1. Ba2CdAsBi (Cmc2_1, orthorhombic), (110) surface plane, 4.6 Å slab: r2SCAN+D3(BJ)-ATM+SOC (remark: doubtful: it includes the strain energy of another functional's geometry) surface energy σ 0.58 J m⁻²